Computed values

methylated a-SiO₂ representing SiOCH, with surface densities of 2.8 nm⁻² for Si-CH₃ and 1.4 nm⁻² for OH, 1-octanethiol adsorbed, in-plane cell area 2.90 nm² by transition-state theory on ωB97M-V//r²SCAN+rVV10 (remark: not checked against measurements; one patch of a glass that a learned potential made; the slab may have a lower form) => Arrhenius activation energy of molecular desorption at 250 °C 0.80 eV, log10 of the rate constant for non-dissociative desorption in s⁻¹ at 150 °C 9.1, log10 of the rate constant for non-dissociative desorption in s⁻¹ at 250 °C 11.0, log10 of the rate constant for non-dissociative desorption in s⁻¹ at 350 °C 12.2, log10 of the rate constant for non-dissociative desorption in s⁻¹ at 450 °C 13.1